formula & symmetry & case & functional & result \\
\hline
PbMgO3 & R-3 & (01-12) surface & r²SCAN & surface formation energy 1.19 J/m^2 \\
Cr6Sb8O25 & P-1 & - & r²SCAN+U & shear modulus 66 GPa; elastic modulus 166 GPa \\